Rh2ScTi [P4/mmm]
functional: r²SCAN
partial DOS of Sc 3d states at EF per eV and Sc atom: 0.39
partial DOS of Ti 3d states at EF per eV and Ti atom: 1.53
partial DOS of Rh 4d states at EF per eV and Rh atom: 0.68

Co8Hf3Zn [R3m]
functional: r²SCAN
partial DOS of Hf 5d states at EF per eV and Hf atom: 0.50
partial DOS of Co 3d states at EF per eV and Co atom: 1.11
partial DOS of Zn 3d states at EF per eV and Zn atom: 0.012

Eu3InO [Pm-3m]
functional: r2SCAN+rVV10
partial DOS of Eu 5d states at EF per eV and Eu atom: 0.71
partial DOS of Eu 4f states at EF per eV and Eu atom: 1.60
partial DOS of In 5s states at EF per eV and In atom: 0.017
partial DOS of In 5p states at EF per eV and In atom: 1.78
partial DOS of O 2p states at EF per eV and O atom: 0.042

CoGaV2 [P4/mmm]
functional: r²SCAN
partial DOS of V 3d states at EF per eV and V atom: 1.19
partial DOS of Co 3d states at EF per eV and Co atom: 0.42
partial DOS of Ga 4s states at EF per eV and Ga atom: 0.011
partial DOS of Ga 4p states at EF per eV and Ga atom: 0.21

Au2Mn [Pnma]
functional: r²SCAN
partial DOS of Mn 3d states at EF per eV and Mn atom: 0.32
partial DOS of Au 5d states at EF per eV and Au atom: 0.076

CoY2Zn [P21/m]
functional: r²SCAN
partial DOS of Y 4d states at EF per eV and Y atom: 0.75
partial DOS of Co 3d states at EF per eV and Co atom: 0.75
partial DOS of Zn 3d states at EF per eV and Zn atom: 0.013

Al5CoRh4 [P4/mmm]
functional: r²SCAN
partial DOS of Co 3d states at EF per eV and Co atom: 0.42
partial DOS of Rh 4d states at EF per eV and Rh atom: 0.24
partial DOS of Al 3p states at EF per eV and Al atom: 0.11

LaRh3 [R-3m]
functional: r²SCAN
partial DOS of La 5d states at EF per eV and La atom: 0.32
partial DOS of La 4f states at EF per eV and La atom: 0.056
partial DOS of Rh 4d states at EF per eV and Rh atom: 1.07

MgTi [Pmmn]
functional: r²SCAN
partial DOS of Ti 3d states at EF per eV and Ti atom: 0.70

MgRuZn6 [C2/m]
functional: r²SCAN
partial DOS of Ru 4d states at EF per eV and Ru atom: 0.77
partial DOS of Zn 3d states at EF per eV and Zn atom: 0.006

Na3Ag4F8 [C2/m]
functional: r²SCAN
partial DOS of Ag 4d states at EF per eV and Ag atom: 1.21
partial DOS of F 2p states at EF per eV and F atom: 0.33

LaMg2Ni2 [I4/mmm]
functional: r²SCAN
partial DOS of La 5d states at EF per eV and La atom: 0.84
partial DOS of La 4f states at EF per eV and La atom: 0.081
partial DOS of Ni 3d states at EF per eV and Ni atom: 0.45